Calculated properties

Calculations on V_O in Pb2ZrTiO6 (space group No. 107) (Wyckoff position 2a (0, 0, 0.45)) with DD-RSH-CAM (remark: further charges may be stable) yield a transition level above valence band (+2/0) of 3.18 eV and a transition level below conduction band (+2/0) of 0.67 eV.